LAK + Boltzmann transport with a constant mean free path run on Ba3Cd2Sb4 [C2/m], r2SCAN structure, axes b < c < a (remark: the same calculation in r2SCAN missed its lab check; without dispersion, so weakly bound layers or chains may lie too far apart; its Fermi surface is small, so slight doping could change this greatly; so anisotropic that a polycrystal's value can lie far from the mean) finished: apparent carrier density from the size of the mean Hall coefficient at 295 K = 0.0579 ×10²² cm⁻³, Hall mobility at 295 K per nm of mean free path = 5.07 cm²/(V s)
transition-state theory on optB88-vdW//r2SCAN+rVV10 run on amorphous Si3N4 with 4.3 NH2 and 4.3 NH per 100 Å² of surface, reaction MeSO3H → CH3SO3* + H* (MeSO3H = methanesulfonic acid), surface cell area 1.16 nm², p = 10 Pa (remark: r2SCAN+rVV10 missed its lab check on sticking probabilities; its edge-sharing tetrahedra may be unusually reactive; no saddle was found; one patch of a glass that a learned potential made; the product can fall back, so it assumes a further step that takes 1 s; the slab has a lower form) finished: log10 of the net rate per site in s⁻¹, ignoring competing reactions (150 °C) = 4.4, log10 of the net rate per site in s⁻¹, ignoring competing reactions (250 °C) = 3.5, log10 of the net rate per site in s⁻¹, ignoring competing reactions (350 °C) = 0.8, log10 of the net rate per site in s⁻¹, ignoring competing reactions (450 °C) = -1.2
r²SCAN run on GaAs (F-43m) with C on 3.7% of the Ga sites (8.1×10²⁰ cm⁻³), periodic array of neutral dopants, at the undoped r2SCAN lattice, no spin-orbit coupling (remark: not checked against measurements) finished: shift of the valence band edge on doping (aligned at the host's cores) = -0.025 eV, spectral weight kept by the valence band edge = 97 %, share of the valence band edge on C = 0.4 %
rev-vdW-DF2//r2SCAN+rVV10 run on Si0.5Ge0.5(100)-(2×1) with its dimer atoms each bearing one F, etch step (*Ge)(*GeF)(*Si)SiF → the surface without it + SiF2(g) (SiF2 leaving, with its neighbour's F), Si site with initial d(Si–F) = 1.59 Å, d(Si–Si) = 2.36 Å, d(Si–Ge) = 2.39, 2.47 Å, 1.22 nm² supercell (remark: r2SCAN+rVV10 missed its lab check on barriers; for the first to leave a perfect terrace; one random arrangement of the alloy; the products lie above the transition state; the saddle covers only part of the step; the saddle may be that of another motion) finished: activation barrier (from an intermediate) = 2.30 eV
rev-vdW-DF2 run on EtSH adsorbed on Mo(110), with half a layer of O in threefold hollows (2×1), coverage 0.89 per nm², reacted: split into C2H5S (on Mo) and H (on Mo), 1 S-H bond opened (remark: not checked against measurements; other products may be lower) finished: reactive adsorption energy from the gas (negative if exothermic) = -2.18 eV
r²SCAN run on GaN:Mg,Ti (4.17 and 4.17 cat%, respectively), layered hexagonal structure with the layers fixed flat, σ = 0, single SQS configuration, Ga44Mg2Ti2N48 (remark: not checked against measurements) finished: lattice constant a = 3.319 Å, lattice constant c = 4.701 Å
ωB97M(2)//PBE0-D3(BJ) run on gas-phase reaction Sc(N(CH3)2)3 → Sc(N(CH3)2)2(CH3N) + CH3 (remark: not checked against measurements) finished: reaction enthalpy at 298 K = 343.0 kJ/mol
ωB97M-V/C-PCM//B3LYP-D4 run on the aqueous cleavage of the Si-O bond of Si(OH)2F-OSiH3 (a cluster model of SiO2) by water (helped by ethylenediamine), 3 further explicit waters, etchant at 1 mol/L, an alternative to the lowest path found, associative path (remark: this method missed its lab check) finished: Gibbs energy barrier at 25 °C (largest rise from the reactants or any minimum reached first) = 54.1 kJ/mol
binary-encounter-Bethe (BEB) theory on Hartree-Fock orbitals with an ωB97M-V threshold run on gaseous GaCl2(Me-amd), name: dichloro(N,N'-dimethylacetamidinato)gallium (remark: not checked against measurements) finished: total electron-impact ionization cross section at 70 eV = 21.8 Å², total electron-impact ionization cross section at 100 eV = 21.4 Å², total electron-impact ionization cross section at 200 eV = 17.2 Å², total electron-impact ionization cross section at 500 eV = 10.4 Å², total electron-impact ionization cross section at 1000 eV = 6.37 Å²
r²SCAN run on Al2Cu [I4/mcm], Zn diffusing by the vacancy mechanism, Al-site species + V_Al pair, chemical-potential range cut off by elemental precipitation or spontaneous vacancies, stability against other compounds not imposed (remark: this method missed its lab check; diffusion in real samples may be far faster) finished: activation energy of diffusion with equilibrium vacancies (Cu-rich) = 1.63 eV, activation energy of diffusion with equilibrium vacancies (Al-rich) = 1.87 eV
r²SCAN run on alpha-quartz SiO2 [P3221], N_O–H_i pair, charge +1, C1 symmetry, local vibrational mode: the only one, mainly a stretch of N-H finished: isotope shift of the harmonic wavenumber (D in place of the defect's H) = -896.1 cm-1, harmonic H/D wavenumber ratio (D in place of the defect's H) = 1.368, isotope shift of the harmonic wavenumber (¹⁵N in place of ¹⁴N at the defect's N) = -7.3 cm-1
r²SCAN run on CoSi [P213], Ti_Si center finished: relaxation volume (216-site supercell) = 5.1 Å³, distance from the defect atom to the nearest Co atom = 2.39 Å, Bader charge of the Ti defect atom = 1.41 e
rev-vdW-DF2//r2SCAN+rVV10 run on clean Co(0001), reaction MoCl5 → MoCl4* + Cl* at a full inhibitor layer of 3-hexyne (bound by hexyne → C6H9* + ½ H2; 3.4 per nm²), 1.47 nm² supercell (remark: not checked against measurements; a product has no bond to the surface, and might desorb) finished: reaction energy (from the separated reactants to the adsorbed products) = -1.41 eV
r2SCAN+rVV10 run on bare CoSi2(111), ending in a Si-Co-Si trilayer, surface Co atom (bonded to 7 Si, and to Ti of the adsorbate; 0.5 Å below the adsorbate-free surface's top heavy atom) beside intact adsorbed TiF4, coverage 0.91 per nm² finished: shortest bond length Co-Si = 2.27 Å, longest bond length Co-Si = 2.40 Å, bond length Co-Ti (to the adsorbate) = 2.45 Å
r2SCAN on HSE06 geometries run on diamond cubic Si [Fd-3m], Ir_Si center, charge 0, spin 1/2, about C3v symmetry, nucleus: Si with 4 Si at 2.35 to 2.36 Å, 3.95 Å from the atom with the most spin, mean of 3 alike (remark: the isotropic part lacks core polarization) finished: isotropic ²⁹Si hyperfine coupling a = -43.8 MHz, axial ²⁹Si hyperfine coupling b (A∥ = a + 2b) = -5.36 MHz
r2SCAN+rVV10 on rescaled rev-vdW-DF2 geometries run on substitutional P at the Mo site 0.6 Å below the Si-terminated Mo3Si(110) surface, P shifts off the site during geometry optimization (remark: the same calculation in rev-vdW-DF2 missed its lab check on pure metals) finished: substitution energy (P taken from gaseous PH3 minus 3/2 H2, Mo returned to solid Mo) = 0.69 eV, segregation energy (from the like site 4.1 Å deep, negative if this site is favored) = -0.32 eV